- AgCdMnCl6 in P-31c: r2SCAN+U intraband plasma frequency 1.06 eV, r.m.s. Fermi speed 2.08 ×10⁵ m/s, ρλ 94.9 ×10⁻¹⁶ Ω m², smallest intraband plasma frequency 0.96 eV, max. plasma freq. 1.24 eV, product of resistivity and electron mean free path along the most favourable axis 72.3 ×10⁻¹⁶ Ω m²
- Fe2Rh3Pd3 in Pmmm: r2SCAN 3d-projected electron count per Fe site in the occupied bands 6.4, occupied Fe 3d band center relative to the Fermi level -3.67 eV, 4d-projected electron count per Rh site in the occupied bands 8.3, occupied Rh 4d band center relative to the Fermi level -2.50 eV, 4d-projected electron count per Pd site in the occupied bands 9.2, occupied Pd 4d band center relative to the Fermi level -3.34 eV
- Mn2FeZnN in P4/mmm: r2SCAN 3d-projected local density of states at the Fermi level per eV per manganese atom 0.25, 3d-projected local density of states at the Fermi level per eV per iron atom 0.29, 3d-projected local density of states at the Fermi level per eV per zinc atom 0.005, 2p-projected local density of states at the Fermi level per eV per nitrogen atom 0.053
- CuAu3Zn2 in Cmmm: r2SCAN total DOS at the Fermi energy calculated with SOC 0.26 per eV per atom